DFT results

Task: estimate the HSE06 result for Au substituting for Si in Pt3Si (C2/m) (1 in 8).
Answer: substitution energy 3.61 eV

Task: estimate the r2SCAN+SOC result for gallium at the silicon position (next to 4 Mo, 2 Si and 4 Ti) in Ti4Mo2Si5 (C2/c) (1 out of 20).
Answer: density of states within about 0.4 eV of the Fermi level 0.458 states/eV per atom